DFT results

In2GaAlN4 (space group Cm) was studied in MACE-MPA-0 (machine-learned potential), where its energy of mixing from Ga3AlN4 and In3AlN4 in the Cm structure equals 22.87 meV/atom.